Simulation summary

With PET-MAD (a learned potential, free layers: 6, layers: 8), we obtain for oxygen on Ni(111) at -3% strain a O adsorption energy at 1/4 ML of -3.42 eV, a O adsorption energy from 1/4 to 1/2 ML of -2.26 eV, a O adsorption energy from 1/2 to 1 ML of -0.284 eV and a upright O vibration at 1/4 ML of 571 cm⁻¹.